First-principles data

Crystal, System, Functional, Remark, "Formation energy (reference phases: Mo(s), HF(g), PH3(g), H2(g)) [eV]", ΔE_ads relative to the clean surface (positive = weaker adsorption) [eV]
Mo(PF3)5 adsorbed on the Si-terminated (112) surface of tetragonal MoSi2 precovered with Si at 15.7 nm⁻², supercell area of 1.65 nm², rev-vdW-DF2, this method missed its lab check on clean surfaces; the surface itself rearranges; the layer rearranges into a lower form than its reference; the search may have missed a lower arrangement of the layer; the layer is metastable, -11.22, -0.81